Computed values

Task: estimate the PET-OMat-S (machine-learned potential) result for In4GaAl3P8 (space group P-4m2).
Answer: lowest zone-center optical phonon frequency (negative if imaginary) 44.53 cm^-1, average lattice thermal conductivity at 300 K 28.32 W/m-K, lattice thermal conductivity perpendicular to the c axis at 300 K 33.27 W/m-K, κ$_{ph}$ ∥ c at 300 K 18.43 W/m-K and κ$_{l}$,avg (300 K, no isotope scattering) 28.49 W/m-K

Task: estimate the BEEF-vdW result for Ga2 Ge1 O6 Zn1 (space group P$\bar{3}$m1, No. 164).
Answer: atomic volume 12.1 A^3/atom

Q: What does r2SCAN give for arsenopyrite (FeAsS) (at 3 GPa)?
A: The isotropic shear modulus μ (Hill approximation) is 135.8 GPa, the modulus of elasticity (Hill average) is 320.9 GPa, the Poisson's ratio (Voigt–Reuss–Hill average) is 0.181, the polycrystalline P-wave velocity is 7.350 km/s and the isotropic aggregate V$_{S}$ is 4.587 km/s.

Q: What does PET-OMat-S (machine-learned potential) give for Al1 Pd7 (space group Fm$\bar{3}$m, No. 225)?
A: The atomic volume is 15.1 A^3/atom.

Q: What does TPSS give for Au1 Mo1 V2 (space group P4/mmm, No. 123)?
A: The atomic volume is 14.9 A^3/atom.

Task: estimate the r2SCAN+D3(BJ) result for Hf2 Se3 Ta1 Te3 (space group P3m1, No. 156) (-4.5% biaxial strain in the (0001) plane, other dimensions held).
Answer: strain energy E$_{s}$ 46.83 meV atom⁻¹ and mean biaxial stress (tension positive) -6.728 GPa

Task: estimate the r2SCAN result for Cd1 Cu2 I4 (space group P$\bar{4}$2m, No. 111) (remark: without LO-TO splitting).
Answer: maximum zone-center phonon frequency (no LO-TO splitting) 144 cm^-1

Task: estimate the r2SCAN result for ordered Sr$_{0.5}$Ba$_{0.5}$CuAs (space group P$\bar{3}$m1, No. 164).
Answer: formation energy -0.93 eV/atom